Computed values

beryllium zinc telluride (BeZnTe2) (P3m1), neutral Te antisite on the Zn site, relative to the pure elements, supercell of 36 atoms | HSE06 | energy of formation: 3.45 eV
Zr-V-W compound Zr2V3W (R-3m), neutral vanadium antisite on the W site, relative to the pure elements, supercell of 24 atoms | HSE06 (remark: doubtful: it includes the strain energy of another functional's geometry) | energy of formation: 0.61 eV